Calculated properties

Task: estimate the GFN1-xTB (tight binding) result for WZ aluminum arsenide (ε_biax = +1% in the (0001) plane).
Answer: lowest zone-center optical phonon frequency (negative if imaginary) 40.83 cm-1

Q: What does r²SCAN give for monoclinic Y2GaAlN4 in #10 (fixed Y2ScAlN4 cell)?
A: The lowest zone-center optical phonon frequency (negative if imaginary) is -70.92 cm-1.

Q: What does PBE give for Si2N2O in Cmc21 (+0.5% uniaxial strain along [001])?
A: The lowest zone-center optical phonon frequency (negative if imaginary) is 171.8 cm-1, the average ε∞ is 3.361 and the orientationally averaged refractive index in the long-wavelength limit is 1.833.
Experiment gives unstrained Si2N2O (sinoite, Cmc21) a refractive index of 1.85 (at 589 nm, greatest principal value).

Task: estimate the SevenNet-l3i5 (machine-learned potential) result for Pb2AlTaO6 in P4/mmm.
Answer: lowest zone-center optical phonon frequency (negative if imaginary) 20.30 cm-1

Task: estimate the SevenNet-0 (machine-learned potential) result for rhombohedral CaAl2ZrO6 in #155.
Answer: lowest zone-center optical phonon frequency (negative if imaginary) -201.1 cm-1

Q: What does EAM (force field) give for Fe4PtNi3 in C2/m?
A: The lowest zone-center optical phonon frequency (negative if imaginary) is 89.38 cm-1.

Task: estimate the CHGNet 0.3.0 (machine-learned potential) result for wurtzite silicon carbide (ε_biax = +1.5% in the (0001) plane).
Answer: lowest zone-center optical phonon frequency (negative if imaginary) 213.3 cm-1

Q: What does PBEsol give for tetragonal ScTaO4 (scandium tantalate) in #119?
A: The lowest zone-center optical phonon frequency (negative if imaginary) is 109.0 cm-1, the average ε∞ is 4.803, the orientationally averaged refractive index in the long-wavelength limit is 2.192 and the birefringence Δn (ne − no) is -0.087.

Q: What does PET-OMat-S+D3(BJ) (machine-learned potential) give for rhombohedral Bi2Sb2S3Se3 in #160?
A: The lowest zone-center optical phonon frequency (negative if imaginary) is 18.10 cm-1.

Task: estimate the SevenNet-l3i5 (machine-learned potential) result for Pr3CdC in Pm-3m.
Answer: lowest zone-center optical phonon frequency (negative if imaginary) 56.13 cm-1

Task: estimate the PBE+D3(BJ) result for H4MgZnO4 in C2/m (+0.75% uniaxial strain along [010]).
Answer: lowest zone-center optical phonon frequency (negative if imaginary) 142.2 cm-1

Task: estimate the PET-OMat-S (machine-learned potential) result for monoclinic TiNb3O8 in #10.
Answer: lowest zone-center optical phonon frequency (negative if imaginary) 88.55 cm-1

Task: estimate the SevenNet-l3i5 (machine-learned potential) result for tetragonal Nb2S5 in #139 (remark: doubtful: it relaxed to a cell whose proportions differ from the given one's by over 8%).
Answer: lowest zone-center optical phonon frequency (negative if imaginary) -93.71 cm-1

Q: What does PBE+D3(BJ) give for hexagonal ordered GaSe0.5S0.5 in #187 (ε_biax = -0.5% in the (0001) plane)?
A: The lowest zone-center optical phonon frequency (negative if imaginary) is 21.72 cm-1.

Q: What does MACE-MPA-0 (machine-learned potential) give for trigonal MgCd2O3 in #164 (ε_biax = -1% in the (0001) plane)?
A: The lowest zone-center optical phonon frequency (negative if imaginary) is 89.65 cm-1.

Q: What does PBE give for trigonal V2N (divanadium nitride) in #164 (fixed Ta2N cell)?
A: The lowest zone-center optical phonon frequency (negative if imaginary) is 182.0 cm-1.

Task: estimate the SevenNet-l3i5 (machine-learned potential) result for cubic PbNbO3 in #221.
Answer: lowest zone-center optical phonon frequency (negative if imaginary) 45.10 cm-1

Q: What does PBE+D3(BJ) give for tetragonal lanthanum dicarbide?
A: The lowest zone-center optical phonon frequency (negative if imaginary) is 289.6 cm-1.

Task: estimate the PBE+D3(BJ) result for trigonal Al4TeSe2S in #156 (ε_biax = +1.5% in the (0001) plane).
Answer: lowest zone-center optical phonon frequency (negative if imaginary) 23.37 cm-1, average ε∞ 7.084 and orientationally averaged refractive index in the long-wavelength limit 2.662

Task: estimate the PBEsol result for triclinic Hf3ZrTi2N6 in #2 (remark: doubtful: it relaxed to a cell whose proportions differ from the given one's by over 8%).
Answer: lowest zone-center optical phonon frequency (negative if imaginary) 119.3 cm-1

Task: estimate the PBEsol result for hexagonal AlCu in #187 (uniaxial [1-100] strain of -1%).
Answer: lowest zone-center optical phonon frequency (negative if imaginary) 180.7 cm-1

Q: What does PBE give for hexagonal Ta2ZrN3 in #189 (fixed Ta2NbN3 cell)?
A: The lowest zone-center optical phonon frequency (negative if imaginary) is 173.0 cm-1.

Q: What does PBE+D4 give for rhombohedral ordered Hg0.5Zn0.5Te in #160 (ε_biax = +3.6% in the (11-20) plane)?
A: The lowest zone-center optical phonon frequency (negative if imaginary) is 44.50 cm-1.

Q: What does r²SCAN give for hexagonal CaGa2 in #194 (ε_biax = +1% in the (0001) plane)?
A: The lowest zone-center optical phonon frequency (negative if imaginary) is 110.0 cm-1.

Task: estimate the SevenNet-0 (machine-learned potential) result for SrCd2As2 in P-3m1.
Answer: lowest zone-center optical phonon frequency (negative if imaginary) 51.34 cm-1

Q: What does PET-MAD-S 1.6 (machine-learned potential) give for Zn2PbP2 in P-4m2?
A: The lowest zone-center optical phonon frequency (negative if imaginary) is 29.79 cm-1.

Q: What does PET-MAD-S 1.6 (machine-learned potential) give for AlN (aluminum nitride) (uniaxial [11-20] strain of +1%)?
A: The lowest zone-center optical phonon frequency (negative if imaginary) is 248.6 cm-1.

Q: What does r²SCAN give for rock-salt NbC in Fm-3m (+2.4% biaxial strain in the (001) plane)?
A: The lowest zone-center optical phonon frequency (negative if imaginary) is 431.5 cm-1.

Task: estimate the PBE+D3(BJ) result for rhombohedral ordered AlP0.75As0.25 in #160.
Answer: lowest zone-center optical phonon frequency (negative if imaginary) 69.48 cm-1

Q: What does PET-OMAD-S (machine-learned potential) give for In3Ga2Sb3As2 in Imm2?
A: The lowest zone-center optical phonon frequency (negative if imaginary) is 36.22 cm-1.

Q: What does SevenNet-l3i5 (machine-learned potential) give for tetragonal Ca2ZrTiO6 in #123?
A: The lowest zone-center optical phonon frequency (negative if imaginary) is -262.4 cm-1.

Q: What does MACE-MPA-0 (machine-learned potential) give for tetragonal KLaHf2O6 in #121?
A: The lowest zone-center optical phonon frequency (negative if imaginary) is -97.34 cm-1.